CaTl2Cl3F [Immm] / r²SCAN+rVV10 / Ca–F nearest-neighbor distance 2.15 Å / Ca–Cl nearest-neighbor distance 2.65 Å / Tl–Cl nearest-neighbor distance 3.07 Å
C14H16N6NiO4S2 [P-1] / r²SCAN+rVV10 / elastic constant C24 -1.4 GPa / elastic constant C25 2.1 GPa / elastic constant C26 -1.2 GPa / elastic constant C34 5.2 GPa / elastic constant C35 -0.9 GPa / elastic constant C36 2.6 GPa
Sn2AgTe4 [R-3m] / r²SCAN+rVV10 / DOS-weighted average of E − EF over occupied Te 5s states -11.11 eV / number of 5p electrons per tellurium atom in filled states 4.3 / DOS-weighted average of E − EF over occupied Te 5p states -2.62 eV
Au2AgCa2 [Immm] / r2SCAN meta-GGA / N_3d(EF) of Ca in states/(eV·Ca atom) 0.43 / N_4d(EF) of Ag in states/(eV·Ag atom) 0.034 / N_5d(EF) of Au in states/(eV·Au atom) 0.046